Calculated properties

r2SCAN+U predicts that Ni2PuO6 (Pnnm) has an enthalpy of formation of -1.54 eV atom⁻¹.

r2SCAN meta-GGA gives Sc2PdSi3 (P6/mmm, #191) an enthalpy of formation of -0.79 eV atom⁻¹.

r2SCAN meta-GGA predicts that Ag2Ta2(P2O7)3 (P63/m, #176) has an enthalpy of formation of -2.32 eV atom⁻¹.

r2SCAN+rVV10 gives C10H10N4OS (P-1, #2) an enthalpy of formation of -0.05 eV atom⁻¹.